First-principles data

With LDA, we obtain for PtPdNi2(110) surface (Pmmm, No. 47) (4.3 Å film) a magnetic moment per atom of 0.5 μB/atom.